DFT results

We ran DFT (r2SCAN) on an Al dopant on a Mg site (Al_{Mg}) in MgVO3 (Cmcm) (1 in 6) and found that its net magnetic moment of the simulation cell (spin only) is 7 μB and its largest local magnetic moment (spin contribution) is 1.423 μB.

When Mn substituting for Si (site 4 of 5) in Sn7Si5 (Pm) (1 in 10) is calculated with r²SCAN+rVV10 (remark: doubtful: the moment doesn't fit the electron count, so bands are partly filled on this k-mesh), the net magnetic moment of the simulation cell (spin only) is 3.667 μB and the largest local magnetic moment (spin contribution) is 3.904 μB.